First-principles data

DyCo2Si2 (No. 139) | DFT (r2SCAN) | average Dy Bader charge: 1.61 e | average Co Bader charge: -0.64 e | average Si Bader charge: -0.17 e
LaCO (No. 12) | DFT (r2SCAN) | average La Bader charge: 2.10 e | average C Bader charge: -0.74 e | average O Bader charge: -1.36 e